Computed values

crystal; symmetry; theory; volume per atom [A^3/atom]
Hf3S4SeTe; Cm; r2SCAN+D3(BJ)-ATM; 24.9
TaZr2SiC4; P3m1; PET-MAD-S 1.6 (machine-learned potential); 14.3
InPd2SrSi; P4/nmm; r²SCAN; 20.6
In8AuAg3; P422; LDA; 21.0
Mn2Fe2Co; R3m; r²SCAN; 10.1
Ba4MgIn; P4/mmm; PET-MAD-S 1.6 (machine-learned potential); 48.4
zinc-blende tin carbide; F-43m; PBEsol; 15.9
GaNiV; P-6m2; r²SCAN; 12.6